Simulation summary

| compound | case | theory | remark | result |
|---|---|---|---|---|
| bare Ru(0001) | reaction Hf(MeCp)2Me2 → Hf(MeCp)2Me* + Me* (Hf(MeCp)2Me2 = dimethylbis(methylcyclopentadienyl)hafnium), 1.57 nm² cell | rev-vdW-DF2//r2SCAN+rVV10 | not checked against measurements; other bonds change too | reaction energy (from the separated reactants to the adsorbed products, with the surface annealed) -3.76 eV |
| a-HfO$_{2}$ with chemisorbed Mo(NMe2)3 (OH: 6.7 nm⁻², bound through O, formed from Mo(NMe2)4 + O-H* with HNMe2 released) | H2 adsorbed, surface cell area 1.19 nm², p = 10 Pa | transition-state theory on ωB97M-V//r2SCAN+rVV10 | not checked against measurements; one patch of a glass that a learned potential made; the precursor's own reaction is doubtful | log10 of the equilibrium fractional coverage by the intact molecule, ignoring reactions (250 °C) -7.9 |